DFT results

formula & case & theory & remark & ²⁷Al isotropic hyperfine coupling constant [MHz] & ²⁷Al dipolar hyperfine coupling b (A∥ = a_iso + 2b) [MHz] \\
\hline
sapphire (Al2O3) & vacancy–F complex (VAl–FO), charge -1, spin 1/2, about C1 symmetry, nucleus: Al with 6 O at 1.83 to 1.99 Å, 1.93 Å from the atom with the most spin & DD-PBE0 on HSE06 geometries & the isotropic part lacks core polarization & -24.1 & 1.32 \\
AlN & As at the Al position (AsAl), charge -1, spin 1/2, about Cs symmetry, nucleus: Al with 4 N at 1.88 to 1.90 Å, 5.07 Å from the atom with the most spin, mean of 2 alike & DFT-HSE06 & this charge is never the stable one; the isotropic part lacks core polarization & 10.1 & 0.78 \\